First-principles data

V2PtP2Br2 in No. 12, +2% strain applied along the [100] axis | WC | N(E) within ~0.2 eV of EF: 0.499 states/eV per atom
ordered ZnSe0.5Te0.5 in No. 156, -1.2% strain applied along the [0001] axis | PBE | hole eff. mass (directional harmonic avg.): 0.236 m₀ | E_strained − E_unstrained: 1.133 meV/atom | axial stress under uniaxial loading (tensile positive): -1.055 GPa
titanium tungsten nitride (TiWN2) in No. 187, P-6m2 site ordering, fraction of unlike pairs = 25% | LDA | theoretical band gap: 0.00 eV
yttrium tantalum oxide (YTaO4) in No. 115 | PBE (remark: doubtful) | electron effective mass: 0.68 m₀